Li4NCl [R-3m], +1.5% biaxial strain in the (10-10) plane by DFT-PBEsol -> calculated energy band gap 1.71 eV
CdNiCu4 [P4/mmm] by PBEsol+SOC -> calculated energy band gap 0.00 eV
BiGaPt2Hf2 [Pmn2_1] by DFT-HSE06 -> calculated energy band gap 1.17 eV
InCoY [C2/m] by DFT (LDA) -> calculated energy band gap 0.00 eV
AlFeNaH6 [P312], -0.75% isotropic strain within the (0001) plane by B3LYP -> calculated energy band gap 3.55 eV
SnS2, sheet by DFT-HSE06 -> calculated energy band gap 2.46 eV
Rb3SbTe4 [I-43m] by DFT-HSE06 -> calculated energy band gap 1.52 eV
Sn8GePb7 [P-4] by DFT-HSE06 -> calculated energy band gap 0.00 eV
Pd3In [Fm-3m], on the lattice of Pd3Al by DFT-r2SCAN -> calculated energy band gap 0.00 eV
FeMnGe [Pmmn], +2.4% isotropic strain within the (001) plane by DFT-HSE06 -> calculated energy band gap 0.00 eV
GaZnCuIr [I-4m2] by DFT-r2SCAN -> calculated energy band gap 0.00 eV
TaNbB3 [Amm2] by TM -> calculated energy band gap 0.00 eV
BaTiRuO6 [P-31m], at 1.5 GPa by DFT (LDA) -> calculated energy band gap 0.00 eV
Cu2Ni5Ti [I4/mmm], +0.8% isotropic strain within the (001) plane by r²SCAN+rVV10 -> calculated energy band gap 0.00 eV
stannite Cu2CdSiTe4 [I-42m] by DFT-HSE06 -> calculated energy band gap 1.31 eV
Ge2TeS3 [C2] by HSEsol -> calculated energy band gap 2.53 eV
LaAsO3 [R3m], using the LuAsO3 cell parameters by PBEsol0+SOC -> calculated energy band gap 5.54 eV
AlNi4U [F-43m], +1% isotropic strain within the (001) plane by LDA+SOC -> calculated energy band gap 0.00 eV
BiSr2I [R-3m] by HISS -> calculated energy band gap 1.71 eV
CuCo2W [I4/mmm] by DFT-HSE06 -> calculated energy band gap 0.00 eV
NbOBrI2 [C2/m] by HSE06+D3 -> calculated energy band gap 1.49 eV
CGeSi [P-3m1] by rMS-RPBEl -> calculated energy band gap 0.00 eV
PdEr2BaO5 [Immm] by HSEsol -> calculated energy band gap 0.00 eV
TaNa2CsTeSe3 [Cm] by DFT-HSE06 -> calculated energy band gap 2.54 eV